Bi3SbTe6 in P21/m by r2SCAN+rVV10 → lowest optical phonon frequency 14 cm^-1, ω_max(Γ) with LO–TO splitting 165 cm^-1